Simulation summary

ZrPd2In2 in Pmmn, orthorhombic by DFT-r2SCAN -> 5p orbital population per In atom (occupied states) 2.2, occupied In 5p band center relative to the Fermi level -2.72 eV